Calculated properties

formula & space group & case & method & density of states within about 0.4 eV of the Fermi level [states/eV per atom] \\
\hline
Pt₃Cu₄Al & R3m & copper-site gold (site 3 of 4), 25% Au doping & DFT (LDA) & 0.611 \\